We ran transition-state theory on r²SCAN+rVV10 on the reaction N-H* + Ru(EtCp)(dmpd) → N-Ru(EtCp)* + Hdmpd (Ru(EtCp)(dmpd) = (2,4-dimethylpentadienyl)(ethylcyclopentadienyl)ruthenium) at a full inhibitor layer of butanal (bound by butanal → C4H8O*; 0.9 per nm²) on amorphous Si3N4 with 4.3 NH2 and 4.3 NH per nm² (1.16 nm² cell, gas at 10 Pa) (remark: not checked against measurements; crowded by its periodic images; from a constrained structure, not a true saddle; its edge-sharing tetrahedra may be unusually reactive; one patch of a glass that a learned potential made; the slab has a lower form; with estimated vibrations) and found that its Arrhenius E$_a$ of the reaction from the adsorbed state at 250 °C is 1.53 eV, its log10 of the pre-exponential factor for the reaction from the adsorbed state in s⁻¹ at 250 °C is 14.3 and its log k (base 10, k in s⁻¹) for the surface reaction from the adsorbed state at 250 °C is -0.5.
When the reaction O-H* + HfCp2Me2 → O-Hf(C5H5)2Me* + CH4 (HfCp2Me2 = bis(cyclopentadienyl)dimethylhafnium) at a full inhibitor layer of bis(dimethylamino)dimethylsilane (bound by SiMe2(NMe2)2 + H* → SiC4H12N* + C2H7N; 2.1 per nm²) on amorphous SiO2 with 4.1 OH per nm² (1.45 nm² cell, gas at 10 Pa) is calculated with transition-state theory on r²SCAN+rVV10 (remark: not checked against measurements; one patch of a glass that a learned potential made; the slab has a lower form; with estimated vibrations), the Arrhenius E$_a$ of the reaction from the adsorbed state at 250 °C is 1.45 eV, the log10 of the pre-exponential factor for the reaction from the adsorbed state in s⁻¹ at 250 °C is 11.4, the log k (base 10, k in s⁻¹) for the surface reaction from the adsorbed state at 250 °C is -2.6, the log10 of the reverse rate constant in s⁻¹ at 250 °C is -6.2 and the log10 of the reactive sticking coefficient at 250 °C is -13.4.